Calculations on substitutional boron on the silicon site in the vicinity of the polar-face 4H-SiC/SiO2 interface (C-coordinated site (CN = 4) in 4H-SiC, d = 1.5 Å from interface 2, (000-1) C face in contact with SiO2) with HISS (remark: one site in one model; shallow levels aren't counted) yield a favored charge state with the Fermi energy at the 4H-SiC VBM of 1 e and a most stable charge state when EF lies at the CBM of 4H-SiC of -1 e.